DFT results

compound; symmetry; case; functional; relative total energy (R3m phase taken as zero) [meV atom⁻¹]
2H-silicon carbide; P63mc; wurtzite-type initial configuration; PBE; 3.39